We ran r²SCAN+rVV10 on Mo3SbS3 (space group R-3) and found that its magnetic moment is 0.0 μB per atom.

We ran r2SCAN meta-GGA on Y3Cu4Sn4 (space group Immm, #71) and found that its magnetic moment is 0.0 μB per atom.

When double perovskite Ba2NiWO6 is calculated with r2SCAN meta-GGA, the magnetic moment is 0.0 μB per atom.

We ran r²SCAN+U+rVV10 on distorted trirutile CrTa2O6 and found that its magnetic moment is 0.0 μB per atom.

We ran r2SCAN meta-GGA on ordered Mg0.5Hg1.5Hf (space group P4/mmm, #123) and found that its magnetic moment is 0.0 μB per atom.

We ran r2SCAN meta-GGA on SiOS (space group Pm) and found that its magnetic moment is 0.0 μB per atom.

We ran r²SCAN+U on K3Na2Mn3F12 (space group Pmm2, #25) and found that its magnetic moment is 0.3 μB per atom.

When Cs3TlF6 (space group R-3c, #167) is calculated with DFT (PBEsol), the magnetic moment is 0.0 μB per atom.